| Formula | Symmetry | Case | Method | Remark | Result |
|---|---|---|---|---|---|
| isolated Ni⁰–Nb⁰ atom pair | - | lowest electronic state found, head-on collision, by centre-of-mass energy | scalar-relativistic r²SCAN | not checked against measurements | turning-point distance for a collision energy of 1000 eV 0.601 Å; turning-point distance for a collision energy of 3000 eV 0.4214 Å |
| β-Si3N4(0001) slab capped with 6.0 NH2/nm² and 6.0 NH/nm² | - | etch step (*N)ZrF3 + H2O(g) → *NH + ZrF3(OH)(g) (H2O breaking the last Zr-N back bond; once the site has reacted with 2 HF; Zr in place of the reacting Si atom; the site also has a dative bond to *NH2), 1.50 nm² cell | HSE06-D3(BJ)//r²SCAN+rVV10 | not checked against measurements | pre-reaction adsorption energy (negative = favorable) -0.43 eV; energy of reaction for infinitely separated reactants and products 1.00 eV; E(adsorbed products) − E(separated reactants) -0.80 eV; desorption energy of the gas-phase product 1.80 eV |
| C15 MgCu2 | - | r2SCAN structure | DFT (PBEsol) | - | resistivity–mean free path product, constant-λ approximation 8.15 ×10⁻¹⁶ Ω m² |
| amorphous HfO2 surface with an OH density of 6.7 nm⁻² | - | HfCl4 adsorbed, 1.19 nm² cell | transition-state theory on rev-vdW-DF2//r²SCAN+rVV10 | not checked against measurements; one patch of a glass that a learned potential made | Arrhenius desorption activation energy of the intact molecule at 250 °C 2.25 eV; log10 of the rate constant for non-dissociative desorption in s⁻¹ at 150 °C -9.2; log10 of the rate constant for non-dissociative desorption in s⁻¹ at 250 °C -4.1; log10 of the rate constant for non-dissociative desorption in s⁻¹ at 350 °C -0.6; log10 of the rate constant for non-dissociative desorption in s⁻¹ at 450 °C 1.8 |
| O-terminated TiN(111) (1 ML of O on the sites of the next N layer, with H on one third of the O atoms) | - | F atom (bonded to Ti of the surface; accepting an H bond from O) of reacted NF3 (split into F2N (on Ti) and F (on Ti)), coverage 1.08 per nm² | RPBE ΔSCF on r²SCAN+rVV10 geometries | not checked against measurements; an idealized termination; other products may be lower | F 1s BE shift (after adding the work function of the surface without adsorbates, reference: F attached to N in NF3 vapor) -6.80 eV |
| the gas-phase reaction NbF4(OtBu) → NbF4 + OtBu | - | - | a collision-limit estimate on ωB97M(2)//PBE0-D3(BJ) | not checked against measurements | maximum possible log10 k∞ at 200 °C, k∞ in s⁻¹ -25.5; maximum possible log10 k∞ at 300 °C, k∞ in s⁻¹ -17.6; maximum possible log10 k∞ at 400 °C, k∞ in s⁻¹ -12.1 |
| amorphous InGaZnO4 generated with a cooling rate of 3 K/ps | - | Zn atom (bonded to 4 O at 1.91 to 2.12 Å), defect-free, quenched sample 7 | r²SCAN with semicore states | such values missed their lab check; a learned potential made the glass; the sign means little, as η is near 1 | ⁶⁷Zn quadrupolar coupling constant C_Q 23.7 MHz |
| gas-phase ion-pair formation e⁻ + GeCl2(NCMe) → GeCl(NCMe)⁺ + Cl⁻ + e⁻ | - | NCMe: acetonitrile | r²SCAN-D4//ωB97X-D3(BJ) | not checked against measurements | thermochemical threshold at 0 K 6.53 eV |
| Si | Fd-3m | in tension along [221], other stresses relaxed | r2SCAN meta-GGA | - | strain perpendicular to both the pulling direction and [1-10] at 15% axial extension -4.1 %; strain perpendicular to both the pulling direction and [1-10] at 17.5% axial extension -5.1 %; strain perpendicular to both the pulling direction and [1-10] at 20% axial extension -6.0 %; strain perpendicular to both the pulling direction and [1-10] at 22.5% axial extension -7.4 %; strain perpendicular to both the pulling direction and [1-10] at 25% axial extension -8.4 %; strain perpendicular to both the pulling direction and [1-10] at 27.5% axial extension -6.1 % |
| hydroxylated monoclinic ZrO2(-111) facet bearing 4.5 bridging OH groups per square nanometer | - | reaction [C4H9S]* + MoO2Cl2 → Cl* + [C4H9S]MoO2Cl at a full inhibitor layer of butanethiol (bound by BuSH + OH* → C4H9S* + H2O; 3.0 per nm²), less one molecule per cell,, 1.33 nm² cell | ωB97M-V//r²SCAN+rVV10 | not checked against measurements | reaction energy including product desorption, relative to the separated reactants 0.18 eV |
| Re_Mo-V_S defect pair in a free-standing 2H-MoS2 monolayer | - | - | HSE06 hybrid DFT | such sites, shapes and spins missed their lab check | nearest-neighbor distance of the Re atom (to S) in the -1 charge state 2.33 Å; q_Bader(Re), charge state -1 0.82 e |
| disilicon dinitride oxide | Cmc21, orthorhombic | C on the N site, charge -1 | r2SCAN meta-GGA | - | Bader charge of one Si atom 3.3 Å from the defect center 3.12 e; Bader charge of one O atom 3.5 Å from the defect center -1.64 e |
| Sb adatom on a free-standing 1H-MoTe2 monolayer with a V_Te2 column vacancy (top and bottom Te of the same column missing) | - | at the transition state for passing through | r²SCAN+rVV10 | - | absolute out-of-plane displacement from the sheet mid-plane 1.33 Å; atoms-in-molecules (AIM) charge on Sb -0.27 e; Hirshfeld spin population of Sb, N↑ − N↓ 0.12 μB; spin moment of the whole cell (N↑ − N↓) 1 μB; closest Sb–Mo distance 2.62 Å; E_def(sheet) 2.35 eV |
| O vacancy occupied by two H in amorphous In-Ga-Zn oxide with In:Ga:Zn = 3:1:2 | - | - | r2SCAN meta-GGA | a learned potential made the glass; not checked against measurements; the RPA puts such levels lower in energy | transition energy E(+2/0), standard deviation over sites 0.21 eV; SD of the (+2/0) CTL over sites, with any downhill hop taken in both charge states 0.21 eV |
| short-circuited TaN(111)/Al0.75Sc0.25N(0001)/TaN(111) capacitor with a wurtzite film and N-terminated electrodes | - | 8 cation planes thick, ordered alloy with zigzag chains of the rarer cation, rock-salt TaN strained to fit the film, abrupt single-domain model | RPBE on r²SCAN+rVV10 geometries | the same calculation in r2SCAN+rVV10 missed its lab check; an electrode reconstructed; includes any change in the interface's bonding | n-type Schottky barrier for P away from the electrode relative to P toward it -0.39 eV |
| free-standing monolayer 1H-MoS2 with a 21.8°, S-S-bonded 5-7 tilt boundary and one adsorbed Mo atom | - | where it lands, in a periodic sheet of 120 atoms | r²SCAN+rVV10 | the cell has a second, opposite boundary; the spin state depends on the k-mesh | E_HOMO vs. vacuum level on the side with the atom -5.51 eV; LUMO energy relative to the vacuum level on the atom's side -5.43 eV |
| gaseous Cu(acac)(OH2) | - | name: (acetylacetonato)(aqua)copper | ωB97M-V//ωB97X-D3(BJ) | - | Cu 3d component of the MO emptied upon vertical ionization 55 %; O 2p component of the MO emptied upon vertical ionization 31 %; Cu 4s component of the MO emptied upon vertical ionization 6 %; C 2p component of the MO emptied upon vertical ionization 5 %; root-mean-square (RMS) radius of the orbital from which the electron is removed in vertical ionization 1.6 Å |
| amorphous In-Zn-O with In:Zn = 2:1 | - | Zn atom (bonded to 4 O; to 5 O without the defect; 3.32 Å from the defect) at an O vacancy holding one H (charge +1; as H on metal; the missing O was bonded to 3 In and 1 Zn; nearest metals Zn at 2.2 Å, In at 2.2 Å, In at 2.3 Å, In at 2.3 Å and Zn at 3.4 Å) | r2SCAN meta-GGA | such values missed their lab check; a learned potential made the glass; the sign means little, as η is near 1 | ⁶⁷Zn quadrupolar coupling constant C_Q 14.5 MHz; η (EFG) 0.94 |
| Ti_Cu in Cu(100) (site depth 5.4 Å) | - | - | rev-vdW-DF2 | this method missed its lab check on pure metals | substitution energy E_sub (Ti on the Cu site, elemental solid reference states) 0.07 eV |
| alpha-quartz silica | P3221, trigonal | Pd on the Si site, net spin 2 μB at charge 0 and 1 μB at charge -1, in a metastable form at charge -1 | DD-r²SCAN | the spin is unsure; a lower state was found; such barriers missed their lab check, and real ones can be far lower | E_b (Marcus), hole capture, q = -1 1.88 eV |
| splitting of SiI3N(CH3)2* into N(CH3)2* and SiI3* on the Mo3Si(110) surface with silicon as the outermost layer | - | - | harmonic transition-state theory on RPBE//rev-vdW-DF2 | an adsorbate has partly split; the reactant is unbound in this method, so this means little | decadic logarithm of the forward rate coefficient in s⁻¹ at 200 °C 10.8; decadic logarithm of the forward rate coefficient in s⁻¹ at 300 °C 11.2; decadic logarithm of the forward rate coefficient in s⁻¹ at 400 °C 11.5 |
| water-induced Ge–O bond scission in aqueous GeCl3-OGeH3 (a molecular model of GeO2) | - | 3 further explicit waters, in pure water, associative path | ωB97M-V/C-PCM//B3LYP-D4 | this method missed its lab check | Gibbs free energy of the reactant complex relative to the separated reactants at 25 °C 37.4 kJ mol⁻¹; Gibbs free energy of the first intermediate (adduct) relative to the separated reactants at 25 °C 23.5 kJ mol⁻¹; free energy of the hydrogen-transfer transition state TS2 with respect to the isolated reactants at 25 °C 32.1 kJ mol⁻¹; ΔG(separated reactants → adduct Int2) at 25 °C 34.8 kJ mol⁻¹; Gibbs free energy of the third intermediate (adduct) relative to the separated reactants at 25 °C 27.5 kJ mol⁻¹; ΔG(separated reactants → product complex) at 25 °C 28.4 kJ mol⁻¹ |
| amorphous multicomponent oxide with In, Ga and Zn cations in a mole ratio of 4:1:1 | - | O atom (of a hydroxyl; neighbours Zn at 2.10 Å (which has 4 O), In at 2.17 Å (5 O), In at 2.27 Å (5 O); H at 1.012 Å; 1.01 Å from the defect) at an O vacancy holding two H (charge +2; as one H on metal and a hydroxyl; the missing O was bonded to 3 In and 1 Zn; nearest metals Zn at 1.9 Å, In at 2.1 Å, In at 2.2 Å, In at 2.4 Å and In at 3.6 Å) | r2SCAN meta-GGA | not checked against measurements; a learned potential made the glass; without the cell's charged background, about 0.2 eV higher per unit of positive charge; with the core hole its sign may differ | initial-state contribution to the O 1s binding energy shift from the average over O atoms in the defect-free film 0.78 eV; initial-state O 1s core-level shift (CLS) from the same atom's binding energy in the pristine structure 0.65 eV |
| Σ11 (332)[1-10] symmetric tilt grain boundary in diamond-cubic Ge | - | - | r2SCAN meta-GGA | not checked against measurements; may depend on the cell's size | grain-boundary energy, γ_GB 0.363 J/m^2; grain boundary excess volume per unit area 0.04 Å |
| Mo(110) (clean surface) | - | reaction SiMe3Cl → SiC3H9* + Cl* (SiMe3Cl = chlorotrimethylsilane), 1.12 nm² cell | RPBE//r²SCAN+rVV10 | r2SCAN+rVV10 missed its lab check on barriers | E_a from the adsorbed state 0.71 eV; TS energy relative to separated reactants 0.91 eV |
| CH3NHC adsorbed on Ir(111) | - | - | r²SCAN+rVV10//rev-vdW-DF2 | the same calculation in rev-vdW-DF2 missed its lab check | formation energy taking CH4(g), NH3(g) and H2(g) as reference states 1.31 eV |
| aluminum nitride | - | P on the Al site | DD-RSH-CAM | - | closest phosphorus–nitrogen distance, charge state +2 1.68 Å; Δr(P) from the lattice site, q = +2 0.01 Å; closest phosphorus–nitrogen distance, charge state 0 1.76 Å; Δr(P) from the lattice site, q = 0 0.09 Å; closest phosphorus–nitrogen distance, charge state -2 1.82 Å; Δr(P) from the lattice site, q = -2 0.58 Å |
| gas-phase reaction Zr(NMe2)4 → ZrH(NMe2)3 + MeN=CH2 | - | - | transition-state theory on ωB97M-V//PBE0-D3(BJ) | not checked against measurements; the saddle lies below the separated products | log10 of the first-order rate coefficient at the high-pressure limit, in s⁻¹, at 200 °C -5.7; log10 of the first-order rate coefficient at the high-pressure limit, in s⁻¹, at 300 °C -2.4; log10 of the first-order rate coefficient at the high-pressure limit, in s⁻¹, at 400 °C -0.1 |
| atomic N on adsorbate-free rutile TiO2(110) | - | coverage 0.87 per nm² | HSE06-D3//r²SCAN+rVV10 | not checked against measurements; depends on the slab's thickness; at best metastable, as a reacted form is lower in r2SCAN+rVV10 | binding energy to the surface (negative if bound) -1.18 eV; adsorption energy referenced to half a gas-phase N2 molecule 3.73 eV |
| elementary step CH3N(C)CH2CHCH2* + O* → CH3N(C)CH2CCH2* + OH* on Ni(111) | - | - | optB88-vdW//rev-vdW-DF2 | the same calculation in rev-vdW-DF2 missed its lab check | activation barrier with respect to the separately adsorbed reactants 1.43 eV |
| amorphous Ga-Zn-O with Ga:Zn = 1:5 | - | defect-free, quenched sample 1 | HSE06 ΔSCF on r²SCAN geometries | such values missed their lab check; a learned potential made the glass | shift in mean XPS binding energy difference (O 1s − Ga 2p), referenced to crystalline β-phase Ga2O3 -0.06 eV; change in the mean O 1s − Zn 2p binding energy difference relative to crystalline ZnO -0.12 eV |
| Mo-site Pd in free-standing 2H-MoSe2 single layer | - | - | rev-vdW-DF2 | such values missed their lab check | charge-state transition level (1-/2-) referenced to the VBM 1.90 eV; charge-state transition level (1-/2-) under the CBM -0.41 eV; absolute (-1/-2) transition level (vacuum level = 0) -3.63 eV |